| Crystal | Case | Method | Remark | Thermochemical threshold energy at 0 K [eV] |
|---|---|---|---|---|
| the gas-phase ion-pair formation e⁻ + BCl3(OMe2) → BCl3⁻ + Me2O⁺ + e⁻ | - | B2GP-PLYP-D3(BJ)//ωB97X-D3(BJ) | not checked against measurements | 9.88 |
| CoCl2⁺ + PH3 + 2e⁻ channel in electron ionization of gas-phase CoCl2(PH3) | - | ωB97M-V//ωB97X-D3(BJ) | not checked against measurements | 11.45 |
| the gas-phase dissociative ionization e⁻ + MeCN → CMe + N⁺ + 2 e⁻ | parent molecule: acetonitrile | ωB97M-V//ωB97X-D3(BJ) | - | 23.74 |
| electron-impact fragmentation of CCl2BrI gas into the cation CClBrI⁺ and the atomic anion Cl⁻ | - | B2GP-PLYP-D3(BJ)//ωB97X-D3(BJ) | not checked against measurements | 6.96 |
| electron-impact fragmentation of ZrF(OH)3 gas into the cation Zr(OH)3⁺ and the atomic anion F⁻ | - | CCSD(T)//ωB97X-D3(BJ) | not checked against measurements | 9.76 |
| gas-phase electron–GeOF collision process yielding the GeO⁺ fragment ion, a neutral F atom and 2 free electrons | - | CCSD(T)//ωB97X-D3(BJ) | not checked against measurements | 13.53 |
| the gas-phase dissociative ionization e⁻ + Zn(O2CH) → Zn + O2CH⁺ (rearranged) + 2 e⁻ | - | B2GP-PLYP-D3(BJ)//ωB97X-D3(BJ) | not checked against measurements | 9.66 |
| gas-phase dissociative electron attachment e⁻ + BH2(OtBu) → BH2⁻ + OtBu | - | r²SCAN-D4//ωB97X-D3(BJ) | not checked against measurements; a ground state's spin is unsure | 5.22 |
| the gas-phase dissociative electron attachment e⁻ + AlH2(NCO) → AlH2⁻ + NCO | - | B2GP-PLYP-D3(BJ)//ωB97X-D3(BJ) | not checked against measurements | 4.51 |
| gas-phase dissociative electron attachment e⁻ + Si(nPr)(OMe)2 → Si(nPr)(OMe) + OCH3⁻ | - | r²SCAN-D4//ωB97X-D3(BJ) | not checked against measurements | 2.05 |
| electron-induced ion-pair dissociation of gaseous Ir(CO)2(NO) into CO⁺ and Ir(CO)(NO)⁻ | - | ωB97M-V//ωB97X-D3(BJ) | not checked against measurements; spin-contaminated | 14.30 |
| the gas-phase dissociative electron attachment e⁻ + GaH2(OH2) → GaH(OH2)⁻ (as loosely held pieces) + H | - | r²SCAN-D4//ωB97X-D3(BJ) | not checked against measurements | 1.52 |